r2SCAN with hybrid band edges predicts that a-Ga₀.₆Si₀.₄O₁.₇ on top of GaN (remark: a learned potential made the glass; this method failed a lab check: barrier for electrons) has an electron barrier of 1.624 eV.

r2SCAN with HSE06 band edges gives a Ni₃Sn₄ contact on InGaP₂ (110) (remark: this method failed its lab check) an electron barrier of 0.98 eV and a hole barrier of 0.75 eV.

r2SCAN+rVV10 with HSE06 band edges predicts that hexagonal HfB₂ (101̄1) on a zinc-blende AlSb (110) substrate (remark: this method failed a lab check: a barrier's change between two metals on one substrate) has an electron barrier of 0.76 eV and a hole barrier of 0.79 eV.

r2SCAN with HSE06 band edges predicts that a Mo contact on GaAs (001) (remark: this method failed a lab check: a barrier's change between two contacts on one III–V crystal; this method failed a lab check: a barrier's change between two nitrides or other such compounds on Si or Ge) has an electron barrier of 0.72 eV and a hole barrier of 0.51 eV. As measured, Mo on GaAs has a Schottky barrier for electrons of 0.8 eV (sputtered contact) and a Schottky barrier for holes of 0.575 eV (p++ heavily doped).

r2SCAN+rVV10 with HSE06 band edges predicts that cubic Nb₃Ge (110) on a cubic La₂Hf₂O₇ (110) substrate (remark: this method failed a lab check: a barrier's change between two metals on one substrate) has an electron barrier of 1.73 eV and a hole barrier of 4.18 eV.

r2SCAN+rVV10 with HSE06 band edges gives CuZn(110) on HfO2(111) (baddeleyite structure) an electron barrier of 1.75 eV.

HSE gives Ni_Ti substitutional defect at the C54 TiSi₂(311)/Si(111) interface (areal density 1.3 × 10¹⁴ cm⁻²) (remark: another sort of site lies lower; an idealized interface; the same calculation in r2SCAN failed its lab check) an electron barrier of 0.45 eV and a hole barrier of 0.70 eV.

r2SCAN+rVV10 with HSE06 band edges gives Fm-3m Rh(111) on P63/mmc WS2(0001) (remark: this method failed a lab check: a barrier's change between two metals on one substrate) an electron barrier of 0.75 eV and a hole barrier of 0.76 eV.